{"formula": "hexagonal AlCuZr", "sg": "P-62m", "case": "(10-10) slab, 5.7 Å film", "xc": "DFT-HSE06", "work function [eV]": 3.39}
{"formula": "orthorhombic InPd2", "sg": "Pnma", "case": "Ni replacing Pd (site 1 of 2), 1 in 16", "xc": "optPBE-vdW", "density of states within about 0.4 eV of the Fermi level [states/eV per atom]": 0.421}
{"formula": "PtAu5Cu6", "sg": "Immm", "case": "(001) surface, 17.7 Å film", "xc": "DFT-HSE06", "calculated band gap [eV]": 0.00}
{"formula": "tetragonal Al2CuMo5", "sg": "P-4m2", "case": "neutral Mo-on-Cu antisite, 32-atom cell", "xc": "DFT-HSE06", "density of states within about 0.4 eV of the Fermi level [states/eV per atom]": 0.439}
{"formula": "orthorhombic Zr2SrBa3S4Te4", "sg": "Amm2", "xc": "N12", "energy of mixing from Ba2ZrS2Te2 and Sr2ZrS2Te2 in the I4/mmm structure [meV/atom]": 2.524}
{"formula": "monoclinic ZrHfCa2Sb4", "sg": "P2/m", "case": "neutral Ca vacancy defect (site 1 of 2), 32-atom cell, from the pure elements", "xc": "MS-PBEl", "remark": "doubtful: it includes the strain energy of another functional's geometry", "formation energy [eV]": 3.04}
{"formula": "Hf2ZrS4Te2", "sg": "P-3m1", "case": "neutral Te-on-S antisite (next to 3 Hf), 36-atom cell, from the pure elements", "xc": "MACE-MPA-0 (machine-learned potential)", "remark": "doubtful: it includes the strain energy of another functional's geometry", "formation energy [eV]": 1.44}
{"formula": "rhombohedral Sb3Te2", "sg": "R-3m", "case": "neutral Sb-on-Te antisite, 65-atom cell", "xc": "DFT-r2SCAN", "density of states within about 0.4 eV of the Fermi level [states/eV per atom]": 0.493}